Computed values

A surface O atom (bonded to H and 2 La, and to C of the adsorbate; 0.3 Å above the adsorbate-free surface's top heavy atom) beside intact adsorbed acetic acid on (0001) face of hexagonal-phase La2O3 after hydroxylation, with OH at an areal density of 10.0 nm⁻² (adsorbed at an areal density of 0.83/nm²) was studied in r2SCAN ΔSCF on r2SCAN+rVV10 geometries (remark: its lab check passed, but had no case like this; one of several forms of this termination; the surface is metastable, as it has a lower form; the substrate's O line converged slowly; at best metastable, as a reacted form is lower; a bond of the surface opens), where its initial-state contribution to the O 1s core-level shift relative to the substrate peak equals 2.51 eV.
Within LAK on r2SCAN geometries, an O atom (bonded to 1 In, 1 Ga and 1 Zn; 2.69 Å from the defect) at an O vacancy (charge +2; the missing O was bonded to 1 In, 1 Ga and 1 Zn; nearest metals Ga at 1.8 Å, Zn at 2.1 Å, In at 2.4 Å, Zn at 3.3 Å and In at 3.4 Å) in amorphous In-Ga-Zn oxide (In:Ga:Zn = 5:1:3) (remark: such values missed their lab check; a learned potential made the glass; the sign means little, as η is near 1) is found to have a ¹⁷O QCC (C_Q) of -2.56 MHz.
A neutral S atom on Si's site in hydrogen-passivated silicon (001) 2×1 surface at −1.5% strain parallel to the surface (2.29 nm² surface cell) was studied in HSE06-D3(BJ)//r2SCAN+rVV10 (remark: r2SCAN+rVV10 missed its lab check; its electronic state is in doubt), where its segregation energy, layer 9 → top layer, referenced to ½ H2 for the H released from that site, negative if favourable equals -1.34 eV.
Within r2SCAN+rVV10 on rev-vdW-DF2 geometries, an ordered monolayer of the alcohol C12H26O (R-OH → RO* + ½ H2, R = dodecyl) on bare NiAl(110) (3.46 molecules per nm², 2 per cell) (remark: this kind of calculation missed its lab check; such changes were mostly too negative) is found to have a WF shift vs. uncoated substrate of -1.91 eV.
an O vacancy with 2 H atoms added near the interface between HfO2 and Si(001) (in amorphous HfO2, 1.1 Å from interface 1, where the upper (001) face of Si meets HfO2) was studied in HSE (remark: one site in one model), where its net magnetic moment (spin only) in charge state 0 equals 0.00 μB.
Within r2SCAN with half a core hole, an O atom (neighbours Ga at 1.77 Å (which has 4 O), Ga at 1.85 Å (3 O), Zn at 2.20 Å (5 O); 3.14 Å from the defect) at an O vacancy (charge 0; the missing O was bonded to 2 Ga and 2 Zn; nearest metals Ga at 1.6 Å, Ga at 1.8 Å, Zn at 2.5 Å, Zn at 2.6 Å and Zn at 2.8 Å) in amorphous Ga-Zn-O with Ga:Zn = 2:1 (1 eV smearing, energy calibration from the experimental ZnO peak position) (remark: not checked against measurements; a learned potential made the glass) is found to have an O K-edge absorption cross section at the 1st of 3 peaks of 0.69 Mb, an O K-edge absorption cross section at the 2nd of 3 peaks of 0.93 Mb and an O K-edge XANES intensity at the top of peak 3 of 3 (as a cross section) of 0.92 Mb.
the reaction Pt(CH3)3(Cp)* → Pt(CH3)3* + (Cp)* on Si-terminated PtSi(011) (axes b < a < c) precovered with 15.8 Si per nm² (1.58 nm² cell) was studied in harmonic transition-state theory on optB88-vdW//rev-vdW-DF2 (remark: the same calculation in rev-vdW-DF2 missed its lab check on clean surfaces' barriers; the search may have missed a lower arrangement of the layer; DFT didn't follow the whole path; may be too fast, as any rise to the separated fragments isn't counted), where its log10 k_fwd (s⁻¹) at 200 °C equals 8.2, its log10 k_fwd (s⁻¹) at 300 °C equals 8.9, its log10 k_fwd (s⁻¹) at 400 °C equals 9.3 and its log10 of the reaction probability per gas-surface collision at 300 °C equals -2.7.
Ca and Ge co-doped wurtzite GaN (12.5% and 12.5% of cation sites, respectively) (stress-free, Ga36Ca6Ge6N48 SQS supercell, one configuration, monodomain) was studied in r2SCAN+rVV10 (remark: not checked against measurements), where its piezoelectric modulus e33 equals 0.88 C/m2, its piezoelectric modulus e31 equals -0.40 C/m2, its piezoelectric modulus e15 equals -0.33 C/m2 and its e31,f piezoelectric coefficient of a substrate-clamped film equals -0.69 C/m2.
Within r2SCAN molecular dynamics, one impact of a neutral 5 eV H atom on reconstructed β-Si3N4(0001) surface, free of adsorbates (incidence angle 0° from the normal, aimed 0.1 Å from the highest Si, line passing an Si (0.6 Å below the top) at 0.10 Å and an N (at the top) at 1.66 Å, 0 K, depths below the host's topmost atom, negative if above) (remark: one trajectory, not a mean) is found to have a depth of the impinging particle after 0.3 fs of simulation time of -2.46 Å, a depth of the impinging particle after 2.3 fs of simulation time of -1.83 Å, a depth of the impinging particle after 4.3 fs of simulation time of -1.20 Å, a depth of the impinging particle after 6.4 fs of simulation time of -0.58 Å, a depth of the impinging particle after 7.6 fs of simulation time of -0.40 Å and a depth of the impinging particle after 10.1 fs of simulation time of -0.88 Å.
An O atom (bonded to 1 In, 1 Ga and 2 Zn; 3.17 Å from the defect) at an O vacancy with one H 2.3 Å away (charge -1; as H on metal; the missing O was bonded to 2 In and 1 Zn; the metals nearest to the vacant site are In at 1.6 Å, In at 1.8 Å, Zn at 2.3 Å, Zn at 2.8 Å and Zn at 3.3 Å) in amorphous In-Ga-Zn oxide (In:Ga:Zn = 2:1:2) was studied in r²SCAN (remark: such values missed their lab check; a learned potential made the glass; metals trap two of the electrons, and in HSE06 such forms are almost never as stable as charge +1), where its ¹⁷O QCC (C_Q) equals 1.57 MHz and its η_Q equals 0.54.
An In atom (bonded to 6 O; 2.65 Å from the defect) at interstitial H (charge -1; as a hydroxyl; nearest metals Zn at 2.4 Å, In at 2.7 Å, In at 3.1 Å, Ga at 3.1 Å and Ga at 3.2 Å) in a-InGaZnO (In:Ga:Zn = 4:1:1) was studied in r²SCAN (remark: such values missed their lab check, which had only other elements; a learned potential made the glass; it may ionize in a larger cell; metals trap two of the electrons, and in HSE06 such forms are almost never as stable as charge +1; includes a lasting rearrangement of the glass), where its quadrupole coupling constant C_Q of ¹¹⁵In equals 144 MHz and its η_Q equals 0.06.
a Zn vacancy with added 2 H near the interface of amorphous Al2O3 on ZnO(11-20) (d_int = 2.3 Å (in ZnO, from interface #1)) was studied in HSE (remark: one site in one model; not checked against measurements), where its binding energy (positive if bound) relative to 2 separate atoms of interstitial H 5.5 Å into the ZnO (Fermi level at mid-gap of ZnO) equals 4.78 eV and its binding energy (positive if bound) relative to 2 separate atoms of interstitial H 5.5 Å into the ZnO (Fermi level at the CBM of ZnO) equals 4.87 eV.
Within HISS, complex of one oxygen vacancy and 2 hydrogen atoms near the a-La2O3/a-SiO2 interface (d_int = 1.6 Å (in a-SiO2, from interface #1)) (remark: one site in one model; the defect moves or rebonds away from this site; the passivant doesn't stay bonded at the defect; an unsure charge correction; its depth differs with its charge; not checked against measurements) is found to have a binding energy against dissociation into 2 free H atoms (positive = bound), at E_F = E_V of amorphous La2O3 of 12.34 eV and a binding energy against dissociation into 2 free H atoms (positive = bound), at E_F = E_V + E_g/2 of amorphous La2O3 of 6.99 eV.
Within r2SCAN+rVV10//rev-vdW-DF2, the reaction CH3CH2I* → CH2CH2I* + H* on Mo(110) precovered with 10.7 CO per nm² (1.12 nm² cell) (remark: the same calculation in rev-vdW-DF2 missed its lab check on clean surfaces' barriers; the barrier may be too high, as the path starts above the reactants' lowest state; further bonds break past the saddle) is found to have a forward activation barrier from the adsorbed reactant of 1.25 eV, a reverse reaction barrier with respect to separately adsorbed products of 0.61 eV and a saddle-point energy with respect to the gaseous reactant of 0.60 eV.
gaseous GaCl3(AsH3) (name: (arsine)trichlorogallium) was studied in binary-encounter-Bethe (BEB) theory on G0W0 levels//ωB97X-D3(BJ) (remark: not checked against measurements), where its electron energy at which the ionization cross section peaks equals 68 eV.
Within rev-vdW-DF2, the band of the symmetric C-H stretch of CH2 bonded to C and Zn (mixed with the antisymmetric C-H stretch of CH3 bonded to C; one mode per cell) at the reacting site after the step ZnEt2 → ZnEt* + Et* on bare Rh(111) surface (cell area 1.0 nm²) (remark: not checked against measurements; the product may have lower forms) is found to have an IR intensity per cell with the field normal to the surface of 3.4 km/mol.
C on Al's site next to Zr on Al's site in α-Al2O3 [R-3c] (charge +1, spin 1/2, about C3 symmetry, nucleus: Al with 6 O at 1.84 to 1.96 Å, 2.96 Å from the atom with the most spin, mean of 3 alike) was studied in PBEsol on HSE06 geometries (remark: this charge is never the stable one), where its e²qQ/h of ²⁷Al equals 5.33 MHz and its net spin within the atom's Voronoi cell equals 0.003 electrons.
A Zn atom (neighbours O at 2.00, 2.01 and 2.06 Å; H at 1.64 Å; nearest metal Ga at 2.74 Å; 1.64 Å from the defect) at interstitial H (charge -1; as H on metal; nearest metals Zn at 1.6 Å, Ga at 1.8 Å, Ga at 2.4 Å, Ga at 2.8 Å and Ga at 2.9 Å) in a-InGaZnO (In:Ga:Zn = 1:4:1) was studied in r2SCAN ΔSCF (remark: not checked against measurements; a learned potential made the glass; usually not the lowest form at this charge; includes a lasting rearrangement of the glass; without the cell's charged background, about 0.2 eV higher per unit of positive charge), where its Zn 2p chemical shift in binding energy, referenced to the average of all Zn sites in the defect-free film equals 0.55 eV.
Within ωB97X-D3(BJ), the reactant complex (RC) for the ligand-exchange reaction RhF6 + SiCl4 → RhClF5 + SiCl3F in the gas phase (on the quartet potential energy surface) is found to have a ΔS with respect to the free reactants at 298 K and 1 bar of -144.5 J/(mol K), a r(F–Si) for the extra bond linking the two reactants of 1.91 Å, a Mayer bond order for the additional inter-reactant F-Si bond of 0.54, a net charge of the first reactant fragment from Hirshfeld population analysis of -0.08 e and a net spin population on the first reactant fragment of 1.99.
Within r2SCAN+rVV10, polar orthorhombic (Pca21) HfO2 with Si on 6.25% of the cation sites and Sn on 6.25% of the cation sites (unstressed, one Hf28Si2Sn2O64 SQS, uniform polarization inversion, polar → tetragonal → reversed polar) (remark: the polar phase is strongly distorted; the tetragonal structure is distorted) is found to have a volume per cation site (TS) of 33.30 Å^3 and a calculated bandgap energy (at the transition state) of 4.44 eV.
Within LAK on r2SCAN geometries, an O atom (bonded to 1 Ga and 2 Zn; to 1 Ga and 3 Zn without the defect; 3.53 Å from the defect) at an O vacancy (charge 0; the missing O was bonded to 4 Zn; nearest metals Zn at 1.5 Å, Zn at 1.7 Å, Zn at 2.4 Å, Zn at 2.9 Å and Zn at 3.0 Å) in amorphous Ga-Zn-O with Ga:Zn = 1:5 (remark: such values missed their lab check; a learned potential made the glass; includes a lasting rearrangement of the glass) is found to have a ¹⁷O QCC (C_Q) of 4.50 MHz.
Na on In's site in InAlP2 [P-4m2] was studied in r2SCAN with HSE06 band edges (remark: a further charge may be stable), where its most positive stable charge state equals 1 e and its lowest charge state that is stable equals -2 e.
the protonolysis reaction SnCl2(g) + CH3CH2OH(g) → Sn(CH3CH2O)Cl(g) + HCl(g) was studied in collision-limit rate theory on CCSD(T)//ωB97X-D3(BJ) (remark: the same calculation in ωB97M-V missed its lab check on rates; no saddle was found, and the real rate may be far lower), where its decadic logarithm of an upper limit on the reaction rate constant in cm³ per molecule per second at 100 °C in the high-pressure limit equals -16.2, its decadic logarithm of an upper limit on the reaction rate constant in cm³ per molecule per second at 200 °C in the high-pressure limit equals -15.0, its decadic logarithm of an upper limit on the reaction rate constant in cm³ per molecule per second at 300 °C in the high-pressure limit equals -14.2 and its decadic logarithm of an upper limit on the reaction rate constant in cm³ per molecule per second at 400 °C in the high-pressure limit equals -13.6.
Within r²SCAN, an In atom (bonded to 5 O; to 6 O without the defect; 3.52 Å from the defect) at an O vacancy holding one H (charge -1; as H on metal; the missing O was bonded to 3 In; nearest metals In at 1.9 Å, In at 2.0 Å, In at 3.4 Å, In at 3.5 Å and Zn at 3.5 Å) in amorphous In-Zn-O with In:Zn = 5:1 (remark: such values missed their lab check, which had only other elements; a learned potential made the glass; it may ionize in a larger cell; metals trap two of the electrons, and in HSE06 such forms are almost never as stable as charge +1) is found to have a quadrupole coupling constant C_Q of ¹¹⁵In of -269 MHz and a η_Q of 0.49.
Within r2SCAN+rVV10, an individual Y atom on the (111) surface of Ag is found to have a nearest-neighbour distance to Ag at the preferred adsorption site of 2.78 Å, a height above the topmost atom of the clean surface at the most stable adsorption site of 2.09 Å, a net atomic charge from Bader analysis at the most stable site of 1.39 e and an abs(m_s) of the adatom from Hirshfeld partitioning, lowest-energy adsorption site of 0.00 μB.
Within LAK on r2SCAN geometries, a Ga atom (bonded to 5 O; 3.69 Å from the defect) at an O vacancy holding one H (charge -1; as H on metal; the missing O was bonded to 3 Ga; nearest metals Ga at 1.4 Å, Ga at 1.7 Å, Ga at 2.1 Å, Ga at 3.1 Å and Ga at 3.5 Å) in non-crystalline Ga2O3 (remark: such values missed their lab check; a learned potential made the glass; metals trap two of the electrons; the sign means little, as η is near 1) is found to have a ⁷¹Ga C_Q of -18.8 MHz.
The reaction Ge-O-H* + GaMe3 → Ge-O-GaMe2* + CH4 (next cycle's ligand exchange; following O-H* + GeCl4 → O-GeCl3* + HCl and then O-GeCl3* + H2O → O-GeCl2(OH)* + HCl and then O-GeCl2(OH)* + H2O → O-GeCl(OH)2* + HCl and then O-GeCl(OH)2* + H2O → O-Ge(OH)3* + HCl; the grafted Ge is bonded to one O of the surface) on α-cristobalite SiO2(101) with 4.9 single silanols per nm² (1.63 nm² cell) was studied in transition-state theory on RPBE//r2SCAN+rVV10 (remark: r2SCAN+rVV10 missed its lab check on barriers), where its log_10 r for barrier crossing from the gas phase (r in s⁻¹ per unoccupied site, p = 1 Torr, T = 100 °C) equals -11.2, its log_10 r for barrier crossing from the gas phase (r in s⁻¹ per unoccupied site, p = 1 Torr, T = 200 °C) equals -8.8, its log_10 r for barrier crossing from the gas phase (r in s⁻¹ per unoccupied site, p = 1 Torr, T = 300 °C) equals -7.3 and its log_10 r for barrier crossing from the gas phase (r in s⁻¹ per unoccupied site, p = 1 Torr, T = 400 °C) equals -6.2.
Within r²SCAN, an O atom (bonded to 2 Ga and 1 Zn; 1.81 Å from the defect) at an O vacancy holding two H (charge +2; as one H on metal and a hydroxyl; the missing O was bonded to 2 Ga and 1 Zn; nearest metals Ga at 1.8 Å, Zn at 2.2 Å, Ga at 2.9 Å, Zn at 3.1 Å and Ga at 3.2 Å) in amorphous Ga-Zn-O with Ga:Zn = 1:1 (remark: such values missed their lab check; a learned potential made the glass) is found to have a ¹⁷O QCC (C_Q) of 4.77 MHz and a η_Q of 0.65.
The band of the O-H stretch of weakly hydrogen-bonded OH bonded to Ga (one mode per cell) at the reacting site before the step O-GaMe2* + H2O → O-GaMe(OH)* + CH4 (earlier: GaMe3 binds at O-H and loses Me as CH4) on amorphous InGaZnO4 with 6.9 OH per nm² (1.2 nm² cell) was studied in r2SCAN+rVV10 (remark: not checked against measurements; one small patch, and a learned potential made the glass), where its IR intensity per cell with the field normal to the surface equals 1.4 km/mol.
Within RPBE + harmonic transition-state theory on rescaled rev-vdW-DF2 geometries and vibrations, inward H diffusion at Ru(10-10) (inward hop of the weakest-bound H (14.4 nm⁻², 10/cell) from the most stable site at depth ≤2.15 Å to the most stable site at depth 2.15–4.3 Å, other adatoms remaining on the surface, no tunneling) (remark: not checked against measurements) is found to have a log₁₀ rate constant (s⁻¹) at 200 °C of 5.2, a log₁₀ rate constant (s⁻¹) at 300 °C of 6.6 and a log₁₀ rate constant (s⁻¹) at 400 °C of 7.6.
Within HSE06 on r2SCAN geometries, an In atom (bonded to 6 O; 3.82 Å from the defect) at an O vacancy holding two H (charge 0; as two H on metals; the missing O was bonded to 2 In and 1 Ga; nearest metals Ga at 1.9 Å, Ga at 2.7 Å, In at 2.9 Å, Ga at 3.2 Å and In at 3.3 Å) in amorphous In-Ga oxide (In:Ga = 1:2) (remark: such values missed their lab check, which had only other elements; a learned potential made the glass) is found to have a quadrupole coupling constant C_Q of ¹¹⁵In of -194 MHz.
Within r2SCAN+rVV10, a C atom (bonded to 3 H and O) of intact adsorbed MeOH on (2×2) adatom and rest-atom reconstruction of bare Si(111) (adsorbed at an areal density of 0.65/nm²) (remark: the real surface's full reconstruction is left out) is found to have a bonded C–H distance of 1.09 Å, a bonded C–O distance of 1.46 Å and a z coordinate relative to the highest non-hydrogen atom of the slab without adsorbate of 2.5 Å.